Computed values

formula	case	method	remark	result
amorphous SiO₂ bearing 1.4 free OH groups per nm²	ligand transfer O* + Hacnac → O-H* + acnac* (acnac = 4-iminopent-2-en-2-olate), which hands acnac to a top Si atom (originally bonded to 4 O), 1.45 nm² supercell	r2SCAN+rVV10	another Si also takes a fifth neighbour, which the equation doesn't show; one patch of a glass that a learned potential made; the site is in a strained three-membered ring; the surface is metastable, as it has a lower form	zero-point vibrational energy correction to the barrier from the adsorbed state -0.03 eV; ZPE correction to the transition-state energy (vs. separated reactants) 0.03 eV; ΔZPE of adsorption before reaction 0.06 eV; ZPE(product) − ZPE(separated reactants) 0.02 eV
β-Si₃N₄(0001) with 6.0 × 10¹⁴ Si-H and 6.0 × 10¹⁴ NH cm⁻²	etch step (*N)2(*NH)SiH + H2O(g) → (*N)2(*NH)Si(OH) + H2(g) (H2O replacing H), cell area 1.50 nm²	r2SCAN+rVV10	-	ZPE(TS) − ZPE(adsorbed reactant) -0.13 eV; zero-point energy correction to the TS energy with respect to the isolated reactants -0.04 eV; ΔZPE for reactant adsorption 0.08 eV; zero-point contribution to ΔE_rxn from separated reactants to separated products -0.15 eV